{"compound": "Au-doped Σ3 (112)[1-10] symmetric tilt grain boundary in bcc Mo", "system": "one solute per 0.73 nm² of boundary area", "method": "DFT-r2SCAN", "remark": "this method missed its lab check", "E_seg at the most favorable segregation site, relative to a substitutional site in bulk Mo (negative if bound) [eV]": -0.54}